First-principles data

vdW-DF-cx predicts that ilmenite-type ZnTiO3 (space group R-3) (remark: doubtful: it includes the strain energy of another functional's geometry) has a formation energy of -2.8 eV per atom. In experiments on it, the formation enthalpy is -309.1 kcal/mol (298 K).
MACE-MPA-0 (machine-learned potential) predicts that SrMgInZn (space group R3m) has a formation energy of -0.2 eV per atom.
PBEsol+D3(BJ) gives ordered Rb2S0.5Se0.5 (space group P4/mmm, tetragonal) a formation energy of -1.1 eV per atom.
PET-OMat-S+D3(BJ) (machine-learned potential) gives Cd6SeS5 (space group P-62m, hexagonal) a formation energy of -0.6 eV per atom.
revTPSS predicts that SbInS3 (space group R3c) has a formation energy of -0.4 eV per atom.
LDA predicts that Li2AlBSe4 (space group I-4, tetragonal) has a formation energy of -0.8 eV per atom.
LDA predicts that ordered In0.4Ga0.2Al0.4N (space group I-4m2, tetragonal) (remark: doubtful: it includes the strain energy of another functional's geometry) has a formation energy of -0.9 eV per atom.
r2SCAN+SOC predicts that Sn5Ge3Si2 (space group Cm) (remark: doubtful: it includes the strain energy of another functional's geometry) has a formation energy of 0.1 eV per atom.
r2SCAN+D3(BJ) predicts that Ca3Mg3Zn2 (space group P-62m, hexagonal) (remark: doubtful: it includes the strain energy of another functional's geometry) has a formation energy of -0.1 eV per atom.
r2SCAN+D3(BJ) predicts that MgAgS2O6 (space group C2/m, monoclinic) has a formation energy of -1.5 eV per atom.
HSE06 predicts that Ba3Ti2Te6 (space group I4/mmm, tetragonal) has a formation energy of -1.4 eV per atom.
HSE06 gives Sr2Mg4BiSb3 (space group Amm2, orthorhombic) a formation energy of -0.7 eV per atom.
PBEsol gives CdSiP2 (cadmium silicon phosphide) (space group I-42d, tetragonal) a formation energy of -0.2 eV per atom. Experimentally, it has a formation enthalpy of -108.8 kJ/mol.
mBEEF gives Na2AgCuTe2 (space group P-6m2, hexagonal) a formation energy of -0.6 eV per atom.
r2SCAN predicts that CsNaTeBr4Cl2 (space group C2, monoclinic) has a formation energy of -1.3 eV per atom.
MACE-MPA-0 (machine-learned potential) gives SrAgGe3 (space group I4mm, tetragonal) a formation energy of -0.3 eV per atom.
HSE06 predicts that FePtPdNi5 (space group P4/mmm, tetragonal) has a formation energy of -0.2 eV per atom.
PBEsol gives ZnIn3SbTe4 (space group P1) a formation energy of -0.3 eV per atom.
AM05 predicts that RbBaSb (space group P6_3/mmc, hexagonal) has a formation energy of -0.9 eV per atom.
HSE06 gives Fr2MnI6 (space group Fm-3m, cubic) a formation energy of -1.0 eV per atom.
r2SCAN gives MgCd2ZnS4 (space group P3m1) a formation energy of -1.1 eV per atom.
HSE06 predicts that YMo2Al4 (space group I4/mmm, tetragonal) (remark: doubtful: it includes the strain energy of another functional's geometry) has a formation energy of -0.4 eV per atom.
SevenNet-0 (machine-learned potential) gives In5AlSb6 (space group R3, rhombohedral) a formation energy of -0.1 eV per atom.
r2SCAN predicts that ordered K0.5Li0.5BeP (space group P-3m1, trigonal) has a formation energy of -0.6 eV per atom.